CaMnFeP2 (I-4m2), on the lattice of CaMnFeAs2 by PBEsol → net magnetization 0.27 μB/atom
Fe3Cu4In (Pmmm), at the lattice parameters of Fe3Rh4In by r2SCAN → net magnetization 1.16 μB/atom